Calculated properties

compound, system, functional, remark, "log10 of the net rate per site in s⁻¹ at 150 °C, ignoring competing reactions", "log10 of the net rate per site in s⁻¹ at 250 °C, ignoring competing reactions", "log10 of the net rate per site in s⁻¹ at 350 °C, ignoring competing reactions"
clean (110) facet of Mo, "reaction InMe3 → InMe2* + Me* (InMe3 = trimethylindium) at a full inhibitor layer of butanethiol (bound by BuSH → C4H9S* + ½ H2; 5.9 per nm²), supercell area 1.54 nm², p_gas = 10 Pa", transition-state theory on optB88-vdW//r²SCAN+rVV10, "not checked against measurements; a higher saddle may lie on the way; from a constrained structure, not a true saddle; the inhibitors move aside, over an unknown barrier; the product can fall back, so it assumes a further step that takes 1 s; with estimated vibrations", -33.0, -29.5, -27.1